DFT results

formula  case  method  distance from central As to ligand H [Å]  R_As–O [Å]  H–As–H valence angle [°]  narrowest H–As–O angle [°]  largest angle subtended at As by H and O [°]
gaseous AsH2(OSiMe3)  name: (trimethylsiloxy)arsine  ωB97X-D3(BJ)  1.531  1.777  91  98  99